First-principles data

| Compound | System | Theory | Remark | Relative energy of the transition state (zero: separated neutral dangling bond and NH3 gas molecule) [eV] |
|---|---|---|---|---|
| a Si dangling bond (backed by two O and one Ge) near the interface of SiO2 on Ge(001) | 1.1 Å into the amorphous SiO2 from interface 2, total charge 0, reaction: Si• + NH3 → Si-NH2 + H | LC-ωPBE | one path at one site in one model; the bonds that change differ from those named; the released atom ends up bonded, not free; an end point may not be fully relaxed; more than one step, with one saddle converged; not checked against measurements | 0.50 |
| near-interface As dangling bond back-bonded to one Al, one Ga and one In in Al2O3/As-terminated In0.5Ga0.5As(001) | 1.1 Å into the In0.5Ga0.5As from interface 1, the upper As-terminated (001) face of In0.5Ga0.5As against Al2O3, total charge 0, reaction: among the atoms of As• + NH3, a step that breaks As-As and N-H and forms As-H and As-N | RPBE | one path at one site in one model; a more direct path may be much lower; not checked against measurements | 1.56 |